crystal & symmetry & functional & computed band gap [eV] \\
\hline
MgGaON & Pca21 & G0W0 with spin-orbit coupling & 4.07 \\
monoclinic Cs$_{2}$GeTe$_{3}$ & C2/m & HSE06 & 1.56 \\
triclinic Ni$_{20}$Pt$_{4}$Ge$_{22}$BAs & P1 & r²SCAN & 0.00 \\
tetragonal La$_{11}$Cr$_{4}$ThN$_{20}$ & P4 & r²SCAN & 0.00 \\